DFT results

r²SCAN predicts that a Sn dopant on a Ta site in monoclinic lanthanum tantalate (25% Sn) has a net magnetic moment of the simulation cell (spin only) of 1 μ_B and a largest single-site spin moment (m_max) of 0.188 μ_B.

PBEsol+U gives a Co dopant on a W site in Ba2WO5 (Pnma) (1 in 4) a net magnetic moment of the simulation cell (spin only) of 3 μ_B and a largest single-site spin moment (m_max) of 1.720 μ_B.

HSE predicts that Si substituting for B (site 1 of 2) in Fe2B2O5 (P-1) (1 in 8) has a net magnetic moment of the simulation cell (spin only) of 31 μ_B and a largest single-site spin moment (m_max) of 3.620 μ_B.

r²SCAN gives Ba3NiO4 (R-3c) a net magnetic moment of the simulation cell (spin only) of 8 μ_B and a largest single-site spin moment (m_max) of 1.373 μ_B.

GGA-PBEsol predicts that a neutral vacancy on the La sublattice in lanthanum yttrium oxide (LaYO3) (P-6m2) (30-atom cell) has a net magnetic moment of the simulation cell (spin only) of 3 μ_B and a largest single-site spin moment (m_max) of 0.213 μ_B.

r2SCAN0 predicts that a neutral vacancy on the F sublattice (12-fold site) in Ba2CuF6 (Cmce) (36-atom cell) has a net magnetic moment of the simulation cell (spin only) of 3 μ_B and a largest single-site spin moment (m_max) of 0.778 μ_B.

GGA-PBEsol gives a neutral vacancy on the Mg sublattice (site 2 of 3) in Mg5Ni3O8 (R-3m) (32-atom cell) (remark: doubtful: the moment doesn't fit the electron count, so bands are partly filled on this k-mesh) a net magnetic moment of the simulation cell (spin only) of 11.88 μ_B and a largest single-site spin moment (m_max) of 1.457 μ_B.

r2SCAN+D4 predicts that a Bi dopant on a Te site (site 1 of 4) in In7GaTe4Se4 (Pm) (1 in 8) (remark: doubtful: the moment doesn't fit the electron count, so bands are partly filled on this k-mesh) has a net magnetic moment of the simulation cell (spin only) of 0.556 μ_B and a largest single-site spin moment (m_max) of 0.186 μ_B.